Computed values

* Yb4Bi3 (space group I-43d, cubic), neutral Xe_i defect, Yb-rich limit, 28-atom supercell: DFT-PBEsol (remark: doubtful) formation energy 5.98 eV
* ZrNbGa(1 0 0) surface (space group I4/mmm, tetragonal), t_film = 5.7 Å: DFT-r2SCAN WF 3.67 eV